Simulation summary

bond scission in adsorbed CCHCHC to give 2 CHC* on Ir(100); r²SCAN+rVV10//rev-vdW-DF2 (remark: the same calculation in rev-vdW-DF2 missed its lab check); activation energy (Ea) relative to the adsorbed reactant state: 1.35 eV
cubic gallium monoarsenide, Ti interstitial (Ti_i), charge +2, spin 1, about C3v symmetry, nucleus: Ga with 4 As at 2.44 to 2.46 Å, 6.21 Å from the atom with the most spin, mean of 3 alike; HSE06 hybrid DFT; spin density integrated over the atom's Voronoi cell: 0.001 electrons; p contribution to the site's PAW-sphere spin magnetisation: 0.001 electrons
α-gallium mononitride, Ca-Al pair (CaGa–AlGa), q = 0, S = 1/2, approximately C1 symmetry; PBEsol on HSE06 geometries; total aluminum spin population: 0.00 electrons; total calcium spin population: 0.03 electrons; total gallium spin population: 0.00 electrons; total nitrogen spin population: 0.97 electrons
hydroxylated (101) face of α-cristobalite SiO2 with 4.9 OH nm⁻² present as single silanols, band of the antisymmetric deformation of CH3 bonded to N (mixed with the umbrella of CH3 bonded to N; 12 modes per cell) at the reacting site after the step La-O-H* + Hf(NMe2)4 → La-O-Hf(NMe2)3* + HNMe2 (earlier: LaCp3 binds at O-H and loses Cp as CpH, then H2O replaces the grafted group's Cp with OH, releasing CpH (twice)), computational cell 1.6 nm² in area; rev-vdW-DF2 (remark: such values missed their lab check in r2SCAN+rVV10; other bonds also changed, which the equation doesn't show; the product may have lower forms); intensity-weighted centroid of the harmonic frequencies: 1437 cm⁻¹
Si2CN4 (silicon carbodiimide nitride) [No. 41], Pt interstitial (Pt_i); G0W0 from r²SCAN + r²SCAN relaxation energies (remark: a lower state may be missing; spin-orbit coupling matters here, and is left out; less sure for a partly filled d or f shell; an unsure finite-size correction; the host's gap may be too narrow; not converged with the cell's size; not checked against measurements); ε(+2/0) − Ev: 2.21 eV
rutile tin(IV) oxide [No. 136], N-N pair (NO–NO), charge -1, spin 1/2, about Cs symmetry, nucleus: Sn with 5 O at 2.04 to 2.09 Å and 1 N at 2.10 Å, 2.1 Å from the atom with the most spin; HSE06 hybrid DFT (remark: the isotropic part lacks core polarization); tin-119 hyperfine tensor eigenvalue with the smallest absolute value: 292 MHz; ¹¹⁹Sn HFC tensor principal value (second largest in magnitude): 296 MHz; largest-magnitude principal value of the ¹¹⁹Sn hyperfine tensor: 322 MHz
bare W(110), ordered monolayer of the phosphonic acid C7H9O3P (R-PO(OH)2 → RPO3H* + ½ H2, R = benzyl), 4.72 molecules per nm², 2 per cell; rev-vdW-DF2 (remark: this kind of calculation missed its lab check; such changes were mostly too negative); work function shift relative to the uncoated surface: -2.62 eV
reaction Cu(CF3C(O)CC(CF3)O)(vtms)* → Cu(vtms)* + CF3C(O)CC(CF3)O* on Al/Cu-terminated η2-CuAl(001) (axes b < c < a), vtms: vinyltrimethylsilane, SiC5H12; r²SCAN+rVV10//rev-vdW-DF2 (remark: this method puts whole depositions too far uphill); reaction energy with each species adsorbed separately: -0.73 eV
amorphous mixed oxide of indium, gallium and zinc in the atomic proportions 2:3:1, O atom (bonded to 1 In and 2 Ga; to 2 In and 1 Ga without the defect; 3.29 Å from the defect) at an O vacancy holding two H (charge +2; as one H on metal and a hydroxyl; the missing O was bonded to 2 In and 2 Ga; nearest metals Ga at 1.9 Å, Ga at 2.4 Å, In at 2.5 Å, In at 3.0 Å and In at 3.4 Å); r2SCAN meta-GGA (remark: such values missed their lab check; a learned potential made the glass); ¹⁷O C_Q: 4.67 MHz; quadrupole asymmetry parameter η: 0.82
2-atom Al cluster on TiN(111) terminated by a complete F layer at the positions of the next N layer, most favorable adsorption geometry found, cluster unreacted with the surface; DFT (PBEsol) (remark: the same calculation in r2SCAN+rVV10 missed its lab check; the intact adatom is only metastable; rests on an intact structure that is metastable against reacting with the surface; an idealized termination); Eb/n relative to isolated adatoms (positive = attractive): -0.04 eV; dissociation energy for loss of one atom as an isolated adatom: -0.08 eV
Pb-doped GaAs (F-43m, 3.4×10²⁰ cm⁻³, 1.56% of Ga sites substituted), neutral dopants on a regular lattice, r2SCAN cell of the dopant-free crystal, SOC off; TASK on r²SCAN geometries (remark: not checked against measurements); calculated mean energy of the majority-spin Pb s level in the gap above the valence band edge: 1.35 eV; calculated onset of the majority-spin Pb s-derived gap state above the VBM: 1.24 eV; calculated maximum energy of the majority-spin Pb s-derived gap states above the VBM: 1.42 eV; filling of the majority-spin lead s level in the gap: 93 %; majority-spin Pb s gap-level weight on Pb: 27 %
OH-terminated amorphous HfO2 (6.7 OH nm⁻²), C atom (in C12H33HfN4; bonded to 2 H, N and C; C-N 1.48 Å, C-C 1.51 Å) of reacted Hf(NEtMe)4 (turned into C12H33HfN4 (with H from the slab, on O)), adsorbed at a surface density of 0.42 × 10¹⁴ per cm²; HSE06 ΔSCF on r²SCAN+rVV10 geometries (remark: its lab check passed, but had no case like this; one small patch, and a learned potential made the glass; other products may be lower); binding energy Eb of the carbon 1s level with respect to the vacuum level of the surface without adsorbates (calibrated to one measured line): 290.46 eV
indium gallium oxide (amorphous, 3 In per 1 Ga), O atom (bonded to 4 In at 2.08 to 2.52 Å), quenched structure 7, no defects; r2SCAN meta-GGA (remark: such values missed their lab check; a learned potential made the glass); ¹⁷O C_Q: 3.38 MHz; quadrupole asymmetry parameter η: 0.72
Rh(1,5-cyclooctadiene)* → Rh(cyclo[CCH2CH2CHCHCH2CH2CH])* + H* on the Rh(100) surface, cod: 1,5-cyclooctadiene; rev-vdW-DF2 (remark: this method missed its lab check); activation energy (Ea) relative to the adsorbed reactant state: 0.39 eV
pristine (111) facet of Ni, ordered monolayer of the alkyne C8H6 (R-C≡CH → RCC* + ½ H2, R = phenyl); BEEF-vdW on rev-vdW-DF2 geometries (remark: this kind of calculation missed its lab check); most favourable monolayer density in terms of energy per molecule (of 3.21, 3.85 and 4.81): 3.85 molecules/nm²
the reaction cyclo[C(CH(CH3)2)CHCHC(CH3)(O)CHCH]* + O* → cyclo[C(C(CH3)2)CHCHC(CH3)(O)CHCH]* + OH* on Ru(10-11); rev-vdW-DF2 (remark: not checked against measurements); reaction energy with each species adsorbed separately: 0.14 eV